Simulation summary

Calculations on MoO2Cl2 on Mo(321) with detailed balance with unit sticking on RPBE//rev-vdW-DF2 (remark: the same calculation in rev-vdW-DF2 missed its lab check on binding energies; some starts fell apart, so it may be short-lived) yield a log10 k_des(200 °C) in s⁻¹ of -25.2, a log10 k_des(300 °C) in s⁻¹ of -17.6 and a log10 k_des(400 °C) in s⁻¹ of -12.4.
Calculations on surface-bound SiF3N(CH3)2 on silicon-terminated tetragonal MoSi2(112) with detailed balance with unit sticking on r²SCAN+rVV10//rev-vdW-DF2 (remark: the same calculation in rev-vdW-DF2 missed its lab check on binding energies) yield a log10 k_des(200 °C) in s⁻¹ of 8.4, a log10 k_des(300 °C) in s⁻¹ of 10.0 and a log10 k_des(400 °C) in s⁻¹ of 11.1.
With detailed balance with unit sticking on r²SCAN+rVV10//rev-vdW-DF2, we obtain for CH3C(CH3)O adsorbed on Ru(0001) (remark: the same calculation in rev-vdW-DF2 missed its lab check on binding energies) a log10 k_des(200 °C) in s⁻¹ of 4.6, a log10 k_des(300 °C) in s⁻¹ of 7.0 and a log10 k_des(400 °C) in s⁻¹ of 8.6.
Calculations on HCl adsorbed on Si-terminated CoSi2(111) with detailed balance with unit sticking on optB88-vdW//rev-vdW-DF2 (remark: the same calculation in rev-vdW-DF2 missed its lab check on binding energies) yield a log10 k_des(200 °C) in s⁻¹ of 11.6, a log10 k_des(300 °C) in s⁻¹ of 12.0 and a log10 k_des(400 °C) in s⁻¹ of 12.2.
With detailed balance with unit sticking on r²SCAN+rVV10//rev-vdW-DF2, we obtain for Al[MeC(NiPr)2]I2 adsorbed on AlCo-terminated CoAl(110) (iPr-amd: N,N'-diisopropylacetamidinate) (remark: the same calculation in rev-vdW-DF2 missed its lab check on binding energies; an adsorbate has partly split; the slab's lower magnetic state isn't used) a log10 k_des(200 °C) in s⁻¹ of -22.1, a log10 k_des(300 °C) in s⁻¹ of -15.0 and a log10 k_des(400 °C) in s⁻¹ of -10.0.
Calculations on CO2 adsorbed on Si-terminated Mo3Si(110) with detailed balance with unit sticking on rev-vdW-DF2 (remark: this method missed its lab check on binding energies) yield a log10 k_des(200 °C) in s⁻¹ of 12.1, a log10 k_des(300 °C) in s⁻¹ of 12.9 and a log10 k_des(400 °C) in s⁻¹ of 13.4.
Calculations on Si2H6 adsorbed on Si-terminated NbSi2(10-12) with detailed balance with unit sticking on rev-vdW-DF2 (remark: this method missed its lab check on binding energies; some starts fell apart, so it may be short-lived) yield a log10 k_des(200 °C) in s⁻¹ of 6.3, a log10 k_des(300 °C) in s⁻¹ of 8.1 and a log10 k_des(400 °C) in s⁻¹ of 9.3.
Calculations on CHCF adsorbed on Ir(111) with detailed balance with unit sticking on RPBE//rev-vdW-DF2 (remark: the same calculation in rev-vdW-DF2 missed its lab check on binding energies) yield a log10 k_des(200 °C) in s⁻¹ of -13.3, a log10 k_des(300 °C) in s⁻¹ of -7.9 and a log10 k_des(400 °C) in s⁻¹ of -4.2.
With detailed balance with unit sticking on RPBE//rev-vdW-DF2, we obtain for CH2NH adsorbed on N-terminated ε-TaN(10-11) (remark: the same calculation in rev-vdW-DF2 missed its lab check on binding energies) a log10 k_des(200 °C) in s⁻¹ of -7.4, a log10 k_des(300 °C) in s⁻¹ of -3.0 and a log10 k_des(400 °C) in s⁻¹ of 0.0.
Calculations on Al(CH3)F2 adsorbed on Al-terminated Al3Ti(110) with detailed balance with unit sticking on r²SCAN+rVV10//rev-vdW-DF2 (remark: the same calculation in rev-vdW-DF2 missed its lab check on binding energies) yield a log10 k_des(200 °C) in s⁻¹ of -4.6, a log10 k_des(300 °C) in s⁻¹ of -0.8 and a log10 k_des(400 °C) in s⁻¹ of 1.8.
Calculations on MoOCl3 on β-Mo2N(001) with both Mo and N atoms in the terminating layer with detailed balance with unit sticking on optB88-vdW//rev-vdW-DF2 (remark: the same calculation in rev-vdW-DF2 missed its lab check on binding energies) yield a log10 k_des(200 °C) in s⁻¹ of -39.2, a log10 k_des(300 °C) in s⁻¹ of -28.9 and a log10 k_des(400 °C) in s⁻¹ of -21.7.
Calculations on (110)-oriented NiAl with Al(N(CH3)2)2Cp adsorbed on its Al/Ni-terminated surface with detailed balance with unit sticking on rev-vdW-DF2 (remark: this method missed its lab check on binding energies) yield a log10 k_des(200 °C) in s⁻¹ of -4.7, a log10 k_des(300 °C) in s⁻¹ of -0.2 and a log10 k_des(400 °C) in s⁻¹ of 2.8.
Calculations on atomic Cl adsorbed on Ni-terminated δ-Ni2Si(100) (axes b < a < c) with detailed balance with unit sticking on RPBE//rev-vdW-DF2 (remark: the same calculation in rev-vdW-DF2 missed its lab check on binding energies) yield a log10 k_des(200 °C) in s⁻¹ of -18.0, a log10 k_des(300 °C) in s⁻¹ of -12.4 and a log10 k_des(400 °C) in s⁻¹ of -8.4.
Calculations on SiO adspecies on the Si termination of TaSi2(10-12) with detailed balance with unit sticking on r²SCAN+rVV10//rev-vdW-DF2 (remark: the same calculation in rev-vdW-DF2 missed its lab check on binding energies) yield a log10 k_des(200 °C) in s⁻¹ of -14.6, a log10 k_des(300 °C) in s⁻¹ of -9.2 and a log10 k_des(400 °C) in s⁻¹ of -5.4.
Calculations on MoF6 adspecies on the Si termination of Mo5Si3(110) with detailed balance with unit sticking on RPBE//rev-vdW-DF2 (remark: the same calculation in rev-vdW-DF2 missed its lab check on binding energies) yield a log10 k_des(200 °C) in s⁻¹ of 7.4, a log10 k_des(300 °C) in s⁻¹ of 8.8 and a log10 k_des(400 °C) in s⁻¹ of 9.6.
With detailed balance with unit sticking on RPBE//rev-vdW-DF2, we obtain for CH2CHCHCH2 on Rh(211) (remark: the same calculation in rev-vdW-DF2 missed its lab check on binding energies) a log10 k_des(200 °C) in s⁻¹ of -0.4, a log10 k_des(300 °C) in s⁻¹ of 2.7 and a log10 k_des(400 °C) in s⁻¹ of 4.9.